First-principles data

At the r2SCAN level, BaNiScS3 in P-1, no. 2 shows a Ni quadrupolar coupling magnitude of 20.7 MHz, a highest ν_NQR(Ni) of 10.5 MHz, a principal component of the electric field gradient at the scandium site of -1.14 ×10²¹ V/m², a ηQ(Sc) of 0.79, a Sc quadrupolar coupling magnitude of 6.04 MHz and a highest ν_NQR(Sc) of 1.21 MHz.